Simulation summary

| Compound | System | Theory | Sb-Si distance (center to ligand) [Å] | Si-Sb-Si angle [degrees] |
|---|---|---|---|---|
| gaseous Sb(SiH3)2⁻ | singlet, anion of: bis(silyl)antimony | ωB97X-D3(BJ) | 2.488 | 87 |